DFT results

With DFT-r2SCAN, we obtain for a junction of two bcc W(110) electrodes separated by S at 12.3 atoms per nm² (sequence from the lowest layer up, close-packed atomic rows parallel to each other) (remark: an idealized interface) an average Bader charge per S atom in the interlayer of -0.83 e and a shortest S-W contact of 2.38 Å.

Calculations on the MnP-type NiSi(010) / 7 S atoms per nm² / MnP-type NiSi(010) junction (listed from the bottom up, close-packed rows parallel) with DFT-r2SCAN (remark: an idealized interface) yield an average Bader charge per S atom in the interlayer of -1.15 e, a shortest S-Si contact of 2.26 Å and a shortest S-Ni contact of 2.26 Å.

With DFT-r2SCAN, we obtain for the hcp Ru(0001) / 3.5 S atoms per nm² / hcp Ru(0001) junction (listed from the bottom up, close-packed rows parallel) (remark: an idealized interface) an average Bader charge per S atom in the interlayer of -0.59 e and a shortest S-Ru contact of 2.31 Å.

With DFT-r2SCAN, we obtain for a junction of two bcc Mo(110) electrodes separated by S at 3.6 atoms per nm² (sequence from the lowest layer up, close-packed atomic rows parallel to each other) (remark: an idealized interface) an average Bader charge per S atom in the interlayer of -1.06 e and a shortest S-Mo contact of 2.43 Å.